Computed values

At the HSE06 level, Y2C electride (R-3m) (-1.6% biaxial strain in the (0001) plane) shows a lowest optical-branch frequency at the BZ center (negative for an imaginary mode) of 132.2 1/cm.
At the PET-MAD-S 1.6 (machine-learned potential) level, In₅GaP₆ (P-4m2, tetragonal) shows a lowest optical-branch frequency at the BZ center (negative for an imaginary mode) of 48.69 1/cm, a lattice thermal conductivity (κxx + κyy + κzz)/3 at room temperature of 36.29 W/m-K, a 300 K lattice thermal conductivity (LTC) transverse to the c axis of 39.49 W/m-K, a lattice thermal conductivity parallel to c (300 K) of 29.89 W/m-K and an average lattice thermal conductivity of the isotopically pure crystal at room temperature of 36.72 W/m-K.